DFT results

formula & system & method & remark & ΔBE(Ga 2p) relative to the Ga mean in the defect-free film [eV] \\
\hline
underdense amorphous InGaZnO4 of density 4.75 g/cm³ & Ga atom (neighbours O at 1.83, 1.85 and 1.86 Å; H at 1.60 Å; nearest metal Zn at 3.12 Å; 1.6 Å from the defect) at an O vacancy holding one H (charge +1; as H on metal; the missing O was bonded to 2 In, 1 Ga and 1 Zn; nearest metals Zn at 2.1 Å, Ga at 2.2 Å, In at 2.6 Å, In at 2.7 Å and Ga at 3.3 Å) & LAK ΔSCF on r²SCAN geometries & not checked against measurements; a learned potential made the glass; without the cell's charged background, about 0.2 eV higher per unit of positive charge & -0.08 \\